Computed values

A Ga-for-Ge substitution (8-fold site) in PdNiGe₂ (P2₁/m, #11) (Ga doping level: 12.5%) was studied in r²SCAN, where its near-Fermi-level density of states (DOS, window half-width ≈ 0.4 eV) equals 0.301 states/eV per atom. A Cu-for-Cd substitution in rock-salt CdO (substitution level 1/16) was studied in optB86b-vdW, where its near-Fermi-level density of states (DOS, window half-width ≈ 0.4 eV) equals 0.124 states/eV per atom, its total spin magnetic moment of the cell equals 0.000 Bohr magnetons and its maximum atom-resolved spin moment equals 0.000 Bohr magnetons. Within r²SCAN+rVV10, a Sr-for-Ba substitution in BaTiBi₃ (P6₃/mmc, #194) (substitution level 1/6) is found to have a near-Fermi-level density of states (DOS, window half-width ≈ 0.4 eV) of 0.585 states/eV per atom. A Cl-for-P substitution (next to 6 Cr and 3 Nb) in NbCrP (P31m, #157) (substitution level 1/9) was studied in r²SCAN, where its near-Fermi-level density of states (DOS, window half-width ≈ 0.4 eV) equals 0.669 states/eV per atom, its spin polarisation in the vicinity of the Fermi level equals -4.50 % and its maximum atom-resolved spin moment equals 1.926 Bohr magnetons. Within HSE, YSi3 (I4/mmm) is found to have a near-Fermi-level density of states (DOS, window half-width ≈ 0.4 eV) of 0.313 states/eV per atom. Neutral antisite W on the Ta sublattice in TaW₄Mo (P3̄m1, #164) (calculated in a cell of 36 atoms) was studied in r²SCAN, where its near-Fermi-level density of states (DOS, window half-width ≈ 0.4 eV) equals 0.407 states/eV per atom. Within r²SCAN+rVV10, a neutral Ni vacancy (site 2 of 3) in FePt3Ni2 (Cmmm) (36-atom cell) is found to have a near-Fermi-level density of states (DOS, window half-width ≈ 0.4 eV) of 0.783 states/eV per atom, a spin polarisation in the vicinity of the Fermi level of -54.87 %, a total spin magnetic moment of the cell of 36.95 Bohr magnetons and a maximum atom-resolved spin moment of 3.450 Bohr magnetons. Within WC, a Ga-for-Al substitution (next to 4 Al, 2 Nb, 4 Ni and 4 Ru) in NbRu₂NiAl₂ (Amm2, #38) (Ga doping level: 25%) is found to have a near-Fermi-level density of states (DOS, window half-width ≈ 0.4 eV) of 0.561 states/eV per atom. A neutral vacancy on the Nb sublattice (next to 4 Ir and 8 Ru) in Nb₃Ru₇Ir₂ (P4̄m2, #115) (calculated in a cell of 48 atoms) was studied in HSE (remark: doubtful: the average over energy may be far from the value at the Fermi level itself, and can even change the other way), where its near-Fermi-level density of states (DOS, window half-width ≈ 0.4 eV) equals 0.812 states/eV per atom. TaMo₃S₇Te (P3m1, #156) was studied in optB88-vdW, where its near-Fermi-level density of states (DOS, window half-width ≈ 0.4 eV) equals 0.232 states/eV per atom. Within HSE, Fe substituting for Mn in Mn3Al10 (P63/mmc) (1 in 6) is found to have a near-Fermi-level density of states (DOS, window half-width ≈ 0.4 eV) of 0.292 states/eV per atom, a spin polarisation in the vicinity of the Fermi level of -8.16 %, a total spin magnetic moment of the cell of 12.92 Bohr magnetons and a maximum atom-resolved spin moment of 2.966 Bohr magnetons. Within GGA-PBEsol, a neutral vacancy on the Au sublattice (4-fold site) in Ba₂Au₃Ga₄Ge (P4̄m2, #115) (calculated in a cell of 30 atoms) is found to have a near-Fermi-level density of states (DOS, window half-width ≈ 0.4 eV) of 0.469 states/eV per atom. Within r²SCAN, Ta12Ag2Ir13 (Fmm2) (middle pair) is found to have a near-Fermi-level density of states (DOS, window half-width ≈ 0.4 eV) of 0.690 states/eV per atom. A Sn-for-Co substitution in CoNb₃S₆ (P6₃22, #182) (substitution level 1/4) was studied in GGA-PBEsol, where its near-Fermi-level density of states (DOS, window half-width ≈ 0.4 eV) equals 0.432 states/eV per atom. Ti substituting for V (site 1 of 2) in VSb2Se4 (P-1) (1 in 4) was studied in vdW-DF-C09, where its near-Fermi-level density of states (DOS, window half-width ≈ 0.4 eV) equals 0.565 states/eV per atom, its spin polarisation in the vicinity of the Fermi level equals 63.96 %, its total spin magnetic moment of the cell equals 10.78 Bohr magnetons and its maximum atom-resolved spin moment equals 2.603 Bohr magnetons. Within HSE, Zn substituting for In in MgZr2In (P4/mmm) (1 in 8) is found to have a near-Fermi-level density of states (DOS, window half-width ≈ 0.4 eV) of 0.665 states/eV per atom. Within r²SCAN, La₂Au₄GaSi₃ (P4̄m2, #115) is found to have a near-Fermi-level density of states (DOS, window half-width ≈ 0.4 eV) of 0.347 states/eV per atom. Neutral antisite Ca on the Mg sublattice in CaMgSn₆ (P4/mmm, #123) (calculated in a cell of 32 atoms) was studied in r²SCAN+SOC, where its near-Fermi-level density of states (DOS, window half-width ≈ 0.4 eV) equals 0.415 states/eV per atom. La2Pt4AuSn3 (P-4m2) was studied in GGA-PBEsol, where its near-Fermi-level density of states (DOS, window half-width ≈ 0.4 eV) equals 0.600 states/eV per atom. NbGeTe4 (Cmc21) was studied in DFT-LDA, where its near-Fermi-level density of states (DOS, window half-width ≈ 0.4 eV) equals 0.448 states/eV per atom. Neutral C at an interstitial site in SrRh₆As₄ (P6̄m2, #187) (calculated in a cell of 33 atoms) was studied in HSE, where its near-Fermi-level density of states (DOS, window half-width ≈ 0.4 eV) equals 0.353 states/eV per atom. Within r²SCAN+rVV10, a neutral vacancy on the Pt sublattice (next to 4 Fe, 6 Ni and 2 Pt) in Fe₂Pt₃Ni₃ (F222, #22) (calculated in a cell of 32 atoms) is found to have a near-Fermi-level density of states (DOS, window half-width ≈ 0.4 eV) of 0.566 states/eV per atom, a spin polarisation in the vicinity of the Fermi level of -47.34 %, a total spin magnetic moment of the cell of 40.4 Bohr magnetons and a maximum atom-resolved spin moment of 3.428 Bohr magnetons. Al substituting for Ga in CaScGa (P4/nmm) (1 in 8) was studied in GGA-PBEsol, where its near-Fermi-level density of states (DOS, window half-width ≈ 0.4 eV) equals 0.790 states/eV per atom. Within GGA-PBEsol, LaPt3Al2 (P6/mmm) is found to have a near-Fermi-level density of states (DOS, window half-width ≈ 0.4 eV) of 0.374 states/eV per atom. A Nb-for-Zr substitution in Hf₂ZrC₃ (P3̄m1, #164) (Nb doping level: 12.5%) was studied in r²SCAN, where its near-Fermi-level density of states (DOS, window half-width ≈ 0.4 eV) equals 0.142 states/eV per atom. Au₃In₄Sn₂ (P3̄m1, #164) was studied in SOGGA, where its near-Fermi-level density of states (DOS, window half-width ≈ 0.4 eV) equals 0.370 states/eV per atom. Within r²SCAN+SOC, neutral antisite Cd on the S sublattice (site 1 of 4) in Cd₄SnS₄Se (R3m, #160) (calculated in a cell of 30 atoms) is found to have a near-Fermi-level density of states (DOS, window half-width ≈ 0.4 eV) of 0.202 states/eV per atom. YC₂ (C2/m, #12) was studied in r²SCAN, where its near-Fermi-level density of states (DOS, window half-width ≈ 0.4 eV) equals 0.111 states/eV per atom. Within r²SCAN+SOC, a neutral vacancy on the Sc sublattice (15-fold site) in Sc₂Ru₁₂P₇ (P6̄, #174) (calculated in a cell of 42 atoms) is found to have a near-Fermi-level density of states (DOS, window half-width ≈ 0.4 eV) of 0.565 states/eV per atom. CaZn3In (Fmm2) was studied in r²SCAN, where its near-Fermi-level density of states (DOS, window half-width ≈ 0.4 eV) equals 0.413 states/eV per atom. Within HISS, tetragonal MnN is found to have a near-Fermi-level density of states (DOS, window half-width ≈ 0.4 eV) of 0.197 states/eV per atom and a maximum atom-resolved spin moment of 3.837 Bohr magnetons. Measurements on MnN (θ, tetragonally distorted rocksalt, I4/mmm) find an ordered moment of 3.3 μB (for Mn, 298 K, neutron powder diffraction). Sc2PtPd (Fm-3m) was studied in WC, where its near-Fermi-level density of states (DOS, window half-width ≈ 0.4 eV) equals 0.682 states/eV per atom.